Calculated properties

Task: estimate the r2SCAN result for La3MnAlS7 (#173) (remark: not the ground state).
Answer: largest spin moment on one atom 4.404 μB

Q: What does PBEsol+SOC give for the (001) surface of LiGdO2 (Pnma) (7.9 Å film)?
A: The largest spin moment on one atom is 6.738 μB and the largest orbital moment on one atom, in size is 0.025 μB.

Task: estimate the HLE17 result for the neutral H self-interstitial in ScAgH4Cr2O10 (#2) (36-atom simulation cell) (remark: doubtful: differences from other cells or methods may come from unequal k-meshes, smearings or other settings).
Answer: largest spin moment on one atom 1.106 μB

Task: estimate the r2SCAN+D3(BJ)-ATM result for Sr4IrO6 (#167).
Answer: largest spin moment on one atom 0.517 μB

Task: estimate the mBEEF result for a W-for-Sn substitution in α-PbO2-type tin(IV) oxide (substituted fraction x = 1/8) (remark: doubtful: differences from other cells or methods may come from unequal k-meshes, smearings or other settings).
Answer: largest spin moment on one atom 1.416 μB

Q: What does BEEF-vdW give for a neutral O vacancy in a sheet of VOF3 (40-atom cell) (remark: doubtful: differences from other cells or methods may come from unequal k-meshes, smearings or other settings)?
A: The largest spin moment on one atom is 1.665 μB.

Task: estimate the LDA result for the (010) ZnVO3 surface (#63) (20.3 Å slab).
Answer: largest spin moment on one atom 1.121 μB

Task: estimate the PBEsol+U result for GdMnSb2O8 (P2).
Answer: largest spin moment on one atom 6.848 μB

Task: estimate the Hartree-Fock result for Ba3CaRu2O9 (#194) (remark: not the ground state).
Answer: largest spin moment on one atom 2.243 μB

Q: What does r2SCAN give for BaGd2O4 (#227)?
A: The largest spin moment on one atom is 6.922 μB.

Q: What does PBEsol give for CsVMo2O8 (P-3)?
A: The largest spin moment on one atom is 1.324 μB.

Q: What does HISS give for the (100) CuMnBiSe3 surface (#11) (15.1 Å slab) (remark: not the ground state)?
A: The largest spin moment on one atom is 4.593 μB.